| compound | symmetry | method | result |
|---|---|---|---|
| platinum aluminum chromium oxide (Pt₂AlCrO₈) | Immm, #71 | DFT (r2SCAN) | square root of the a-axis mean-square displacement of Pt at 298 K 0.039 angstrom; Pt rms displacement from equilibrium along b, ⟨u_b²⟩^(1/2), at 298 K 0.048 angstrom; rms vibrational amplitude of platinum in the c direction at 298 K 0.043 angstrom; square root of the a-axis mean-square displacement of Al at 298 K 0.056 angstrom; Al rms displacement from equilibrium along b, ⟨u_b²⟩^(1/2), at 298 K 0.064 angstrom; rms vibrational amplitude of aluminum in the c direction at 298 K 0.057 angstrom |
| Ba3 Hf2 O5 S2 | I4/mmm, #139 | DFT (r2SCAN) | average second-order on-site IFC of Ba atoms 104 N/m; average second-order on-site IFC of Hf atoms 289 N/m; average second-order on-site IFC of O atoms 144 N/m; average second-order on-site IFC of S atoms 114 N/m |